Calculated properties

formula  symmetry  functional  mean Bader charge (La) [e]  mean Bader charge (Rh) [e]  mean Bader charge (Pd) [e]  mean Bader charge (Ge) [e]
lanthanum rhodium palladium germanide LaRhPdGe2  P4/nmm  r²SCAN  1.61  -0.65  -0.89  -0.04